Calculated properties

A neutral Se atom on Sb's site in clean GaSb(110) (1.58 nm² cell) was studied in RPBE//r2SCAN+rVV10 (remark: r2SCAN+rVV10 missed its lab check; may include the trapping of the dopant's carrier), where its segregation energy from the sixth atomic layer to the top atomic layer, negative if favourable equals -0.53 eV, its E$_{seg}$(6→2), negative = favourable equals -0.19 eV, its segregation energy from the sixth atomic layer to the third atomic layer, negative if favourable equals 0.03 eV and its ΔE(6→4), negative when favorable equals -0.06 eV.